At the r2SCAN level, ThAs (space group Fm-3m) shows a crystallographic density D_x of 9.38 g/cm³, a ΔE vs. competing phases of -232 meV/atom, an atomization energy per atom of 6.01 eV per atom and an electronic density of states at the Fermi level N(E_F) of 0.65 per eV per atom.
At the r2SCAN+rVV10 level, delafossite silver cobalt oxide (space group R-3m) shows a crystallographic density D_x of 7.67 g/cm³, a ΔE vs. competing phases of -106 meV/atom and an atomization energy per atom of 4.50 eV per atom.
At the r2SCAN+D4 level, BiScO3 (space group R-3) shows a crystallographic density D_x of 6.49 g/cm³ and a ΔE vs. competing phases of 78 meV/atom.
At the r2SCAN level, gurimite (barium orthovanadate) shows a crystallographic density D_x of 5.16 g/cm³, a ΔE vs. competing phases of -141 meV/atom and an atomization energy per atom of 6.08 eV per atom. In experiments on it, the density is 5.14 g/cm³ (hexagonal, 298 K).
At the PBEsol level, Zr3Cu2As2Te2 (space group R-3m) shows a crystallographic density D_x of 7.36 g/cm³ and an electronic density of states at the Fermi level N(E_F) of 0.51 per eV per atom.
At the r2SCAN+rVV10 level, RuAsSe (space group P21/c) shows a crystallographic density D_x of 8.00 g/cm³ and an atomization energy per atom of 4.71 eV per atom. Experimentally, it has a density of 8.11 g/cm³ (arsenopyrite type, 298 K, X-ray density).
At the r2SCAN+rVV10 level, Rb2YbI2Cl2 (space group I4/mmm) shows a crystallographic density D_x of 4.28 g/cm³, a ΔE vs. competing phases of -17 meV/atom and an atomization energy per atom of 3.50 eV per atom.
According to r2SCAN, calcite-type GaBO3 (space group R-3c) has a crystallographic density D_x of 4.98 g/cm³, a ΔE vs. competing phases of -28 meV/atom and an atomization energy per atom of 5.85 eV per atom.
At the r2SCAN+D4 level, B2SeS (space group P-3m1) shows a crystallographic density D_x of 3.66 g/cm³ and a ΔE vs. competing phases of 46 meV/atom.
According to r2SCAN, SrSc2Cu7 (space group R-3m) has a crystallographic density D_x of 5.64 g/cm³, an atomization energy per atom of 3.79 eV per atom and an electronic density of states at the Fermi level N(E_F) of 0.459 per eV per atom.
According to r2SCAN, YCu3As2 (space group P-3m1) has a crystallographic density D_x of 7.33 g/cm³, a ΔE vs. competing phases of 65 meV/atom, an atomization energy per atom of 4.15 eV per atom and an electronic density of states at the Fermi level N(E_F) of 0.04 per eV per atom.
According to r2SCAN, LaRu2BeGa2 (space group P4/mmm) has a crystallographic density D_x of 7.88 g/cm³, a ΔE vs. competing phases of 43 meV/atom, an atomization energy per atom of 4.84 eV per atom and an electronic density of states at the Fermi level N(E_F) of 0.40 per eV per atom.
According to PBE, Lu5Rh3 (space group P63/mcm) has a crystallographic density D_x of 11.18 g/cm³, a ΔE vs. competing phases of -1 meV/atom, an atomization energy per atom of 5.50 eV per atom and an electronic density of states at the Fermi level N(E_F) of 0.86 per eV per atom.
According to PBE, Ba3LaBi2 (space group Cmcm) has a crystallographic density D_x of 6.24 g/cm³, an atomization energy per atom of 3.26 eV per atom and an electronic density of states at the Fermi level N(E_F) of 0.83 per eV per atom.
According to r2SCAN+rVV10, LuAgTe2 (space group P2/m) has a crystallographic density D_x of 7.38 g/cm³, a ΔE vs. competing phases of 33 meV/atom and an atomization energy per atom of 4.13 eV per atom. Experimentally, LuAgTe2 (trigonal, CuScS2 type, P3m1) has a density of 8.06 g/cm³ (X-ray).
At the PBE level, LiLa2Ir (space group Fm-3m) shows a crystallographic density D_x of 8.09 g/cm³, an atomization energy per atom of 4.72 eV per atom and an electronic density of states at the Fermi level N(E_F) of 0.70 per eV per atom.
According to r2SCAN, K4O(SO4) (space group C2) has a crystallographic density D_x of 2.29 g/cm³ and an atomization energy per atom of 3.77 eV per atom.
At the r2SCAN level, MgSc3W6N12 (space group P312) shows a crystallographic density D_x of 10.06 g/cm³, a ΔE vs. competing phases of 3 meV/atom, an atomization energy per atom of 6.62 eV per atom and an electronic density of states at the Fermi level N(E_F) of 0.08 per eV per atom.
At the r2SCAN level, TiTa2O7 (space group I-4m2) shows a crystallographic density D_x of 6.62 g/cm³, a ΔE vs. competing phases of 18 meV/atom and an atomization energy per atom of 7.19 eV per atom.
At the r2SCAN level, CsCl-type sodium fluoride shows a crystallographic density D_x of 3.20 g/cm³, a ΔE vs. competing phases of 143 meV/atom and an atomization energy per atom of 3.79 eV per atom. In experiments on NaF (NaCl structure, Fm-3m), the cohesive energy is 3.92 eV per atom. In experiments on NaF (villiaumite, Fm-3m), the density is 2.8 g/cm³.
At the r2SCAN+rVV10 level, RbAsO3 (space group R-3) shows a crystallographic density D_x of 4.86 g/cm³, a ΔE vs. competing phases of 115 meV/atom and an atomization energy per atom of 4.07 eV per atom.
At the PBE level, Pa3Si (space group Pm-3m) shows a crystallographic density D_x of 13.56 g/cm³, an atomization energy per atom of 6.66 eV per atom and an electronic density of states at the Fermi level N(E_F) of 2.32 per eV per atom.
According to r2SCAN, TbHfNi2Sb2 (space group P-4m2) has a crystallographic density D_x of 9.74 g/cm³, a ΔE vs. competing phases of 70 meV/atom and an electronic density of states at the Fermi level N(E_F) of 0.36 per eV per atom.
At the r2SCAN level, CeRu2C2 (space group Fddd) shows a crystallographic density D_x of 8.80 g/cm³, a ΔE vs. competing phases of 65 meV/atom, an atomization energy per atom of 6.55 eV per atom and an electronic density of states at the Fermi level N(E_F) of 0.63 per eV per atom.